BiRu2Y6 in Immm; r2SCAN meta-GGA; plasma frequency: 1.65 eV; root mean square (RMS) electron velocity on the Fermi surface: 2.02 ×10⁵ m/s; ρ·λ: 40.9 ×10⁻¹⁶ Ω m²; plasma frequency along the direction where it is lowest: 1.55 eV; max. plasma freq.: 1.71 eV; electrical resistivity times electron mean free path (ρ·λ) for transport along the best axis: 34.7 ×10⁻¹⁶ Ω m²
AgCu2La5 in I4/mcm; r2SCAN meta-GGA; plasma frequency: 1.86 eV; root mean square (RMS) electron velocity on the Fermi surface: 1.92 ×10⁵ m/s; ρ·λ: 30.0 ×10⁻¹⁶ Ω m²; plasma frequency along the direction where it is lowest: 1.77 eV; max. plasma freq.: 1.90 eV; electrical resistivity times electron mean free path (ρ·λ) for transport along the best axis: 29.1 ×10⁻¹⁶ Ω m²
Ga2SiSr2 in C2/m; r2SCAN meta-GGA; plasma frequency: 2.68 eV; root mean square (RMS) electron velocity on the Fermi surface: 4.90 ×10⁵ m/s; ρ·λ: 35.8 ×10⁻¹⁶ Ω m²; plasma frequency along the direction where it is lowest: 1.34 eV; max. plasma freq.: 3.99 eV; electrical resistivity times electron mean free path (ρ·λ) for transport along the best axis: 17.3 ×10⁻¹⁶ Ω m²
Au3Cu8 in C2/m; r2SCAN meta-GGA; plasma frequency: 7.93 eV; root mean square (RMS) electron velocity on the Fermi surface: 10.6 ×10⁵ m/s; ρ·λ: 8.46 ×10⁻¹⁶ Ω m²; plasma frequency along the direction where it is lowest: 7.75 eV; max. plasma freq.: 8.11 eV; electrical resistivity times electron mean free path (ρ·λ) for transport along the best axis: 8.07 ×10⁻¹⁶ Ω m²
strontium molybdenum trioxide (SrMoO3) in P4/mmm; r²SCAN+U; plasma frequency: 3.03 eV; root mean square (RMS) electron velocity on the Fermi surface: 5.86 ×10⁵ m/s; ρ·λ: 31.8 ×10⁻¹⁶ Ω m²; plasma frequency along the direction where it is lowest: 0.19 eV; max. plasma freq.: 5.23 eV; electrical resistivity times electron mean free path (ρ·λ) for transport along the best axis: 10.7 ×10⁻¹⁶ Ω m²
In5MgNi6 in Immm; r2SCAN meta-GGA; plasma frequency: 5.94 eV; root mean square (RMS) electron velocity on the Fermi surface: 6.63 ×10⁵ m/s; ρ·λ: 9.54 ×10⁻¹⁶ Ω m²; plasma frequency along the direction where it is lowest: 5.60 eV; max. plasma freq.: 6.14 eV; electrical resistivity times electron mean free path (ρ·λ) for transport along the best axis: 8.97 ×10⁻¹⁶ Ω m²
MgCu3Ga3 in R-3; r2SCAN meta-GGA; plasma frequency: 5.51 eV; root mean square (RMS) electron velocity on the Fermi surface: 9.11 ×10⁵ m/s; ρ·λ: 15.8 ×10⁻¹⁶ Ω m²; plasma frequency along the direction where it is lowest: 5.18 eV; max. plasma freq.: 6.11 eV; electrical resistivity times electron mean free path (ρ·λ) for transport along the best axis: 12.7 ×10⁻¹⁶ Ω m²
Rh2Sc7Te2 in Imm2; r2SCAN meta-GGA; plasma frequency: 1.51 eV; root mean square (RMS) electron velocity on the Fermi surface: 1.62 ×10⁵ m/s; ρ·λ: 38.0 ×10⁻¹⁶ Ω m²; plasma frequency along the direction where it is lowest: 0.98 eV; max. plasma freq.: 2.10 eV; electrical resistivity times electron mean free path (ρ·λ) for transport along the best axis: 21.1 ×10⁻¹⁶ Ω m²
CuMgPt2 in P4/mmm; r2SCAN meta-GGA; plasma frequency: 6.42 eV; root mean square (RMS) electron velocity on the Fermi surface: 7.52 ×10⁵ m/s; ρ·λ: 9.63 ×10⁻¹⁶ Ω m²; plasma frequency along the direction where it is lowest: 6.10 eV; max. plasma freq.: 6.58 eV; electrical resistivity times electron mean free path (ρ·λ) for transport along the best axis: 9.32 ×10⁻¹⁶ Ω m²
BiCY3 in P4/mbm; r2SCAN meta-GGA; plasma frequency: 3.73 eV; root mean square (RMS) electron velocity on the Fermi surface: 4.64 ×10⁵ m/s; ρ·λ: 17.4 ×10⁻¹⁶ Ω m²; plasma frequency along the direction where it is lowest: 3.50 eV; max. plasma freq.: 4.17 eV; electrical resistivity times electron mean free path (ρ·λ) for transport along the best axis: 13.3 ×10⁻¹⁶ Ω m²
FeIrZr in Imma; r2SCAN meta-GGA; plasma frequency: 2.81 eV; root mean square (RMS) electron velocity on the Fermi surface: 3.04 ×10⁵ m/s; ρ·λ: 20.2 ×10⁻¹⁶ Ω m²; plasma frequency along the direction where it is lowest: 2.53 eV; max. plasma freq.: 3.04 eV; electrical resistivity times electron mean free path (ρ·λ) for transport along the best axis: 17.7 ×10⁻¹⁶ Ω m²
Cr4V5Zn in P4/mmm; r2SCAN meta-GGA; plasma frequency: 3.71 eV; root mean square (RMS) electron velocity on the Fermi surface: 2.82 ×10⁵ m/s; ρ·λ: 11.1 ×10⁻¹⁶ Ω m²; plasma frequency along the direction where it is lowest: 1.66 eV; max. plasma freq.: 4.39 eV; electrical resistivity times electron mean free path (ρ·λ) for transport along the best axis: 7.99 ×10⁻¹⁶ Ω m²
AsScTi in I4/mmm; r2SCAN meta-GGA; plasma frequency: 2.00 eV; root mean square (RMS) electron velocity on the Fermi surface: 2.32 ×10⁵ m/s; ρ·λ: 30.3 ×10⁻¹⁶ Ω m²; plasma frequency along the direction where it is lowest: 1.90 eV; max. plasma freq.: 2.05 eV; electrical resistivity times electron mean free path (ρ·λ) for transport along the best axis: 29.7 ×10⁻¹⁶ Ω m²
Ca2Ga12Rh in P4/mmm; r2SCAN meta-GGA; plasma frequency: 4.86 eV; root mean square (RMS) electron velocity on the Fermi surface: 7.43 ×10⁵ m/s; ρ·λ: 17.4 ×10⁻¹⁶ Ω m²; plasma frequency along the direction where it is lowest: 2.25 eV; max. plasma freq.: 5.74 eV; electrical resistivity times electron mean free path (ρ·λ) for transport along the best axis: 12.9 ×10⁻¹⁶ Ω m²
Bi4In4Sr3 in Immm; r²SCAN+rVV10; plasma frequency: 3.20 eV; root mean square (RMS) electron velocity on the Fermi surface: 7.11 ×10⁵ m/s; ρ·λ: 36.9 ×10⁻¹⁶ Ω m²; plasma frequency along the direction where it is lowest: 2.50 eV; max. plasma freq.: 3.57 eV; electrical resistivity times electron mean free path (ρ·λ) for transport along the best axis: 30.3 ×10⁻¹⁶ Ω m²
Ba2Ge3MgZn4 in P-4m2; r2SCAN meta-GGA; plasma frequency: 3.23 eV; root mean square (RMS) electron velocity on the Fermi surface: 5.52 ×10⁵ m/s; ρ·λ: 28.5 ×10⁻¹⁶ Ω m²; plasma frequency along the direction where it is lowest: 1.94 eV; max. plasma freq.: 3.72 eV; electrical resistivity times electron mean free path (ρ·λ) for transport along the best axis: 22.1 ×10⁻¹⁶ Ω m²